First-principles data

AgInSn (F-43m) / WC / ΔH$_f$ 0.1 eV/atom